Computed values

With r²SCAN+rVV10, we obtain for C$_{12}$H$_{10}$Ho$_{2}$O$_{16}$ in P-1 an elastic constant C$_{44}$ of 46.2 GPa, an elastic constant C$_{55}$ of 21.1 GPa, an elastic constant C$_{66}$ of 36.7 GPa, an elastic constant C$_{14}$ of 11.1 GPa, an elastic constant C$_{15}$ of -12.3 GPa and an elastic constant C$_{16}$ of 7.4 GPa. Measurements on MnSiO3 (clinopyroxene P21/c) find a bulk modulus of 102 GPa. With r²SCAN+U, we obtain for manganese metasilicate in Pbcn a bulk modulus K of 94 GPa. Calculations on Mg$_{2}$In$_{2}$S$_{5}$ in P-3m1 with r²SCAN+rVV10 yield a heat of formation of -1.2 eV per atom. With r²SCAN + SOC, we obtain for C$_{8}$H$_{12}$FN$_{7}$O$_{3}$ in P-1 a spin-splitting energy ΔE (VB) of 0.00 meV, a linear spin-splitting coefficient for holes of 0.00 eV Å, a spin-splitting energy ΔE (CB) of 0.00 meV and a SOC-induced spin-splitting parameter α (conduction band) of 0.00 eV Å. Calculations on Ag$_{2}$Au$_{8}$In in C2/m with r2SCAN yield an Ag 4d partial density of states at the Fermi level per eV per Ag atom of 0.044, an Au 5d partial density of states at the Fermi level per eV per Au atom of 0.082, an In 5s partial density of states at the Fermi level per eV per In atom of 0.13 and an In 5p partial density of states at the Fermi level per eV per In atom of 0.48. With r2SCAN, we obtain for LuAuSi in P-6m2 a bare intraband plasma frequency ħω_p of 2.11 eV, a minimum unscreened ħω_p over polarizations of 1.68 eV, a first (lowest) plasmon energy of 16.46 eV, a fraction of incident sunlight absorbed by an opaque specimen of 45 %, a T$_{lum}$ (film thickness 10 nm) of 20 % and a hyperbolic bandwidth of 0.06 eV. With r2SCAN, we obtain for TlAgTiF6 in P3 an ab-plane hole mass of 19 mₑ. With r²SCAN+rVV10, we obtain for K$_{2}$ScNpTe$_{4}$ in P2/m a net spin moment of 0.0 Bohr magnetons per atom. Calculations on Ba$_{2}$PdTeO$_{6}$ in C2/m with r2SCAN yield an elastic constant C$_{46}$ of -16.4 GPa. Calculations on ScPtAu2 in I4/mmm with r2SCAN yield an ε$_{2}$ at 0.5 eV excluding the intraband (Drude) term of 7.3, an ε$_{2}$ at 0.75 eV excluding the intraband (Drude) term of 8.1, an ε$_{2}$ at 1 eV excluding the intraband (Drude) term of 9.6, an ε$_{2}$ at 1.25 eV excluding the intraband (Drude) term of 11, an ε$_{2}$ at 1.5 eV excluding the intraband (Drude) term of 11 and an ε$_{2}$ at 2 eV excluding the intraband (Drude) term of 25. With r2SCAN, we obtain for HfBi in P2$_{1}$3 an avg. Bader vol. (Hf) of 18.0 Å³ and an avg. Bader vol. (Bi) of 29.8 Å³. With r²SCAN+U shifted to the HSE06 gap, we obtain for CsCoMo$_{2}$O$_{8}$ in C2/m a direct optical absorption onset E$_{onset}$ at 1 μm⁻¹ of 3.95 eV, a calculated offset of the absorption onset above the band gap of 0.05 eV, a direct optical absorption onset E$_{onset}$ at 10 μm⁻¹ of 4.43 eV, an α$_{dir}$(589 nm) of 0.00 per μm and an ideal solar cell efficiency η (thickness L = 0.5 μm, direct absorption) of 0.0 %. Calculations on In$_{3}$Se in Imma with r²SCAN+rVV10 yield a closest In–Se contact distance of 2.84 angstrom. With r2SCAN, we obtain for La$_{2}$AgSn in P2$_{1}$/m a ⟨q$_{Bader}$⟩(La) of 1.31 e, a ⟨q$_{Bader}$⟩(Ag) of -1.11 e and a ⟨q$_{Bader}$⟩(Sn) of -1.51 e. Calculations on Ca$_{2}$AgZnN in P2$_{1}$/m with r2SCAN yield an Ag 4d orbital occupancy per atom of 9.9, a centre of gravity of the occupied Ag 4d states with respect to the Fermi energy of -4.92 eV, a Zn 3d orbital occupancy per atom of 10, a centre of gravity of the occupied Zn 3d states with respect to the Fermi energy of -7.44 eV, a N 2p orbital occupancy per atom of 4.9 and a centre of gravity of the occupied N 2p states with respect to the Fermi energy of -2.49 eV. With r2SCAN, we obtain for Cu$_{2}$(SeO$_{3}$)$_{2}$·H$_{2}$O in P2$_{1}$/c an effective mass of electrons at an angle of 9° to the normal of the ab plane of 4.8 mₑ, an effective mass m$_{n}$* for electrons 9° away from the a axis of 10 mₑ and an electron effective mass m$_{e}$* along the b direction of 17 mₑ.